DFT results

Formula  Symmetry  Theory  Magnetization M [μB/atom]
Ag2HgSI2  Cmc2_1, #36  r²SCAN+rVV10  0.0
MgNi8Zn11Ge4  Imm2  r²SCAN+rVV10  0.0